Crystal	System	Method	Remark	Result
gaseous Ir(allyl)(CO)	name: (allyl)(carbonyl)iridium	CCSD(T)//ωB97X-D3(BJ)	not checked against measurements	vertical IE 7.76 eV; IP_ad 7.57 eV; vertical first electron affinity 1.04 eV; adiabatic electron affinity (AEA) 1.25 eV; anion vertical detachment energy 1.36 eV
gaseous SiHClBr	name: bromochlorosilyl radical	B2GP-PLYP-D3(BJ)//ωB97X-D3(BJ)	not checked against measurements	vertical IE 8.76 eV; vertical first electron affinity 1.47 eV; adiabatic electron affinity (AEA) 2.37 eV; anion vertical detachment energy 3.09 eV
gaseous MoCl3(OiPr)	name: trichloro(isopropoxo)molybdenum	B2GP-PLYP-D3(BJ)//ωB97X-D3(BJ)	not checked against measurements	vertical IE 7.91 eV; IP_ad 7.61 eV; vertical first electron affinity 1.23 eV; adiabatic electron affinity (AEA) 2.21 eV; anion vertical detachment energy 3.04 eV
gaseous Si(OMe)3(OEt)	name: ethoxytrimethoxysilane	ωB97M-V//ωB97X-D3(BJ)	not checked against measurements	vertical IE 10.29 eV; IP_ad 9.46 eV